Compound, Symmetry, Case, Theory, Remark, Result
Fe2MnNZn, "P4/mmm, No. 123", "Cd substitutional on Fe, sublattice concentration 1/12", DFT-r2SCAN, -, density of states within about 0.4 eV of the Fermi energy 0.476 states/eV per atom; spin polarization around the Fermi energy -58.33 %; net spin magnetisation per cell 45.17 μ_B; largest atomic spin magnetic moment 3.209 μ_B
Ge2SSe3Y6, "P-1, No. 2", -, OFR2, -, density of states within about 0.4 eV of the Fermi energy 0.291 states/eV per atom
Bi2CdSn, "I-42d, No. 122", -, DFT-PBEsol, -, density of states within about 0.4 eV of the Fermi energy 0.167 states/eV per atom
AgBa4Zn, "P4/mmm, No. 123", -, r²SCAN+SOC, -, density of states within about 0.4 eV of the Fermi energy 0.988 states/eV per atom
Ca3N8Nb3Ta, "R-3m, No. 166", "P substitutional on N (3-fold site), with 12.5% phosphorus", DFT-r2SCAN, -, density of states within about 0.4 eV of the Fermi energy 0.266 states/eV per atom
Al4Nb2Y, "I4/mmm, No. 139", "neutral Nb-on-Al antisite, supercell of 28 atoms", HISS, "doubtful: the average over energy may be far from the value at the Fermi level itself, and can even change the other way", density of states within about 0.4 eV of the Fermi energy 0.446 states/eV per atom
Rh7Ru5, "P2/m, No. 10", "neutral Ru vacancy defect (next to 6 Rh and 6 Ru), supercell of 24 atoms", HISS, -, density of states within about 0.4 eV of the Fermi energy 0.798 states/eV per atom
Ba2CaTe4Y, "P2/m, No. 10", "neutral Ca-on-Y antisite, supercell of 32 atoms", DFT-r2SCAN, -, density of states within about 0.4 eV of the Fermi energy 0.275 states/eV per atom
picotpaulite (Fe2S3Tl), -, -, WC, -, density of states within about 0.4 eV of the Fermi energy 0.603 states/eV per atom
TaNb2Rh3, P4/mmm, "neutral O interstitial, 24-atom cell", DFT-r2SCAN, -, density of states within about 0.4 eV of the Fermi energy 0.701 states/eV per atom
Fe3Ir, R-3m, "neutral Ir vacancy, 32-atom cell", DFT-PBEsol, -, density of states within about 0.4 eV of the Fermi energy 0.927 states/eV per atom; spin polarization around the Fermi energy -1.91 %; net spin magnetisation per cell 66.33 μ_B; largest atomic spin magnetic moment 2.739 μ_B
MnRu7Si4, Cc, far pair, DFT-PBEsol, -, density of states within about 0.4 eV of the Fermi energy 0.778 states/eV per atom; spin polarization around the Fermi energy -1.91 %; net spin magnetisation per cell 4.977 μ_B; largest atomic spin magnetic moment 2.431 μ_B; pair interaction energy E_int (negative values indicate attraction) -0.021 eV
Pd7SnP2, Fmmm, "Pt substituting for Pd (12-fold site), 1 in 21", DFT-r2SCAN, -, density of states within about 0.4 eV of the Fermi energy 0.418 states/eV per atom
Ti3Ir2PdZnIn2, Amm2, -, DFT-r2SCAN, -, density of states within about 0.4 eV of the Fermi energy 0.523 states/eV per atom
MnPdTe2, "R3m, No. 160", "P substitutional on Te (next to 3 Mn and 1 Pd), sublattice concentration 1/14", r²SCAN+rVV10, -, density of states within about 0.4 eV of the Fermi energy 0.472 states/eV per atom; spin polarization around the Fermi energy 22.87 %; net spin magnetisation per cell 25.51 μ_B; largest atomic spin magnetic moment 4.156 μ_B
PdCu7, Fm-3m, "Ag substituting for Pd, 1 in 4", DFT-PBEsol, -, density of states within about 0.4 eV of the Fermi energy 0.285 states/eV per atom
AgAl3Co2, "P4/mmm, No. 123", -, DFT-PBEsol, -, density of states within about 0.4 eV of the Fermi energy 0.479 states/eV per atom
V3W5, P4/mmm, "neutral V vacancy (site 1 of 2), 32-atom cell", optPBE-vdW, -, density of states within about 0.4 eV of the Fermi energy 0.711 states/eV per atom
BaCa3Pd, Pm-3m, -, GAM, -, density of states within about 0.4 eV of the Fermi energy 0.888 states/eV per atom
BCo2Ni, "C2, No. 5", "Fe substitutional on Ni, sublattice concentration 1/8", HISS, -, density of states within about 0.4 eV of the Fermi energy 0.182 states/eV per atom; spin polarization around the Fermi energy 7.61 %; net spin magnetisation per cell 33.26 μ_B; largest atomic spin magnetic moment 3.186 μ_B
Cu9GeZn2, "P4/mmm, No. 123", "neutral Cu vacancy defect (site 2 of 4), supercell of 48 atoms", DFT-PBEsol, -, density of states within about 0.4 eV of the Fermi energy 0.298 states/eV per atom
Au2InSn3, "P-6m2, No. 187", -, HISS, -, density of states within about 0.4 eV of the Fermi energy 0.394 states/eV per atom
Hf12Al3Sn, P4/mmm, "neutral Sn-on-Al antisite (site 1 of 2), 32-atom cell", r²SCAN-L, -, density of states within about 0.4 eV of the Fermi energy 0.901 states/eV per atom
CoInMn2, "F-43m, No. 216", "neutral Mn vacancy defect (next to 4 Co and 4 Mn), supercell of 32 atoms", N12, doubtful, density of states within about 0.4 eV of the Fermi energy 0.817 states/eV per atom; spin polarization around the Fermi energy 32.94 %; net spin magnetisation per cell 9.315 μ_B; largest atomic spin magnetic moment 2.913 μ_B